Simulation summary

Compound & Symmetry & Case & Method & Remark & Result & measured \\
\hline
Cs$_{2}$SnCl$_{4}$ & I4/mmm & - & r²SCAN+rVV10 & - & shear modulus 7 GPa; Young's modulus of elasticity 20 GPa & - \\
GdAu$_{3}$O$_{6}$ & P6$_{3}$/mmc & - & r2SCAN meta-GGA & the magnetic order is undecided & magnetization M 0.7 μB/atom & - \\
In$_{3}$O & P$\bar{3}$m1 & - & r2SCAN meta-GGA & - & average volume per atom 21 A^3/atom & - \\
Li2RhAs & F-43m & - & r2SCAN meta-GGA & - & electrical resistivity due to phonon scattering at room temperature in the direction of highest conductivity, calculated with r²SCAN 40.06 uOhm cm; resistivity anisotropy ρ$_{max}$/ρ$_{min}$ (r2SCAN) 1.00; phonon-limited resistivity at 77 K from the Ziman formula (r2SCAN) 8.52 uOhm cm; phonon-limited temperature coefficient of resistivity α (r2SCAN, 300 K) 0.348 % per K; electron transport lifetime τ$_{tr}$ at room temperature (Drude model, r2SCAN) 3.0 fs; ħω_p (r²SCAN) 6.35 eV & - \\
CsRbHgGe & Ama2 & - & r²SCAN+rVV10 & - & average volume per atom 38 A^3/atom & - \\
CaTiTeO$_{6}$(11$\bar{2}$2) & P312 & - & r2SCAN meta-GGA & - & surface energy 1.0 J m⁻² & - \\
KCuO$_{2}$(1 1 0) & Cmcm & - & r²SCAN+U & - & ionization energy 4.1 eV & - \\
PbF$_{2}$ & Fm$\bar{3}$m & - & r2SCAN meta-GGA & - & optical dielectric constant calculated with r2SCAN 3.17 & electronic permittivity 2.9 (fluorite, approximate value) \\
HfSbTe & P4/nmm & - & r²SCAN+D4 & - & magnetization M 0.0 μB/atom & - \\
KHI$_{2}$ & Pmn2$_{1}$ & - & r²SCANh & - & optical permittivity ε$_{opt}$ 2.87; minimum optical phonon frequency at q = 0 29 cm⁻¹; highest zone-centre phonon wavenumber with the longitudinal-optical (LO) correction 1610 cm⁻¹ & - \\
BiNi$_{2}$O$_{4}$ & Fd$\bar{3}$m & - & r²SCAN+DMFT at 600 K & - & change in resistivity ρ on lowering the assumed scattering rate from Γ to Γ/10 38 %; κ$_{el}$ (DMFT, PM phase, T = 600 K) 4.7 W/(m K); paramagnetic PF (DMFT, 600 K) 2.0 μW/(cm K²) & - \\
SrCaIn4As4 & P-3m1 & - & Meep, on r²SCAN with the gap of HSE06 & - & wire-grid polarizer extinction ratio at 365 nm 54.5 dB; TM transmittance of the wire-grid polarizer at 365 nm 56 % & - \\
Si(SO$_{4}$)$_{2}$ & P$\bar{3}$ & - & optB86b-vdW & - & theoretical density 2.90 g cm⁻³; energy relative to the most stable decomposition products -18 meV/atom & - \\
Ti3C2S & P63/mmc & spin-orbit: if heavy & r2SCAN meta-GGA & - & r2SCAN resistivity of a square wire of width 8 nm at room temperature, including any spin-orbit correction 49.0 uOhm cm & - \\
Cs$_{2}$HfWB$_{2}$O$_{9}$ & Pna2$_{1}$ & - & r2SCAN meta-GGA & - & optical permittivity ε$_{opt}$ 2.69; minimum optical phonon frequency at q = 0 -10 cm⁻¹; highest zone-centre phonon wavenumber with the longitudinal-optical (LO) correction 1469 cm⁻¹ & - \\
PbHf$_{3}$O$_{8}$ & P$\bar{4}$m2 & - & HSE06 hybrid DFT & - & magnetization M 0.0 μB/atom & - \\